DFT results

- Fe1 Mn3 Nb4 (space group Pmmm), neutral H_i center, 32-atom host supercell, chemical potentials taken from the elemental phases: PBEsol formation energy -0.04 eV
- Mg1 Ru1 Si4 (space group Fmmm), neutral Si_i center, 24-atom host supercell, chemical potentials taken from the elemental phases: HSE06 (remark: doubtful: it includes the strain energy of another functional's geometry) formation energy 2.32 eV